Calculated properties

Task: estimate the LDA on r²SCAN+rVV10 geometries result for an unsupported (112̄0) slab of corundum-type α-Ga₂O₃ (space group R3̄c) containing 3 cation layers (5.0 x 5.0 x 13.4 Å reference cell for hkl, uncovered surfaces) (remark: not checked against measurements).
Answer: energy of the crystal that it was cut from relative to the bulk β (C2/m) phase -6.1 meV per cation